cubic Cs3AlF6 (Fm-3m), +1% uniaxial strain along [111]
functional: GGA-PBEsol
energy relative to the unstrained cell: 0.084 meV/atom
uniaxial stress, positive in tension: 0.067 GPa

monoclinic ordered Ge0.5Si0.5O2 (Cc), under biaxial strain of +1.6% in the (001) plane
functional: revPBE
energy relative to the unstrained cell: 1.944 meV/atom
mean in-plane stress, positive in tension: 1.223 GPa